Simulation summary

Crystal & Case & Functional & Remark & Result \\
\hline
Na on W's site in amorphous WSi2 & mean over sites & r2SCAN & not checked against measurements; a learned potential made the glass; the glass settled further at some sites; some hops don't start from their lowest state; sites were chosen for an easy hop of the host's atom & energy barrier for hopping into an adjacent W vacancy 1.12 eV \\
Y on W's site in amorphous Ta40W35Si25 & mean over sites & RPBE on r²SCAN geometries & not checked against measurements; a learned potential made the glass; some hops end in hardly any well; only 1 site gave a value; sites were chosen for an easy hop of the host's atom & energy barrier for hopping into an adjacent W vacancy 1.45 eV \\
indium in place of an tungsten atom in amorphous W₄N & average over sites & RPBE on r²SCAN geometries & not checked against measurements; a learned potential made the glass; only 1 site gave a value; sites were chosen for an easy hop of the host's atom & energy barrier for hopping into an adjacent W vacancy 0.24 eV; excess activation energy of vacancy-mediated hopping over W's own (hop barrier difference less vacancy binding) -1.77 eV \\
boron in place of an tungsten atom in amorphous W₆₄B₂₀N₁₆ & average over sites & RPBE on r²SCAN geometries & not checked against measurements; a learned potential made the glass; sites were chosen for an easy hop of the host's atom & energy barrier for hopping into an adjacent W vacancy 0.76 eV \\
bismuth in place of an tungsten atom in amorphous W₃₉Si₂₃N₃₈ & average over sites & r2SCAN & not checked against measurements; a learned potential made the glass; some hops end in hardly any well; sites were chosen for an easy hop of the host's atom & energy barrier for hopping into an adjacent W vacancy 1.45 eV \\